DFT results

| formula | symmetry | case | functional | E_form [eV/atom] |
|---|---|---|---|---|
| Sc0.5Lu1.5Si2O7 | C2/m | statistically disordered mixed crystal | r2SCAN | -3.5 |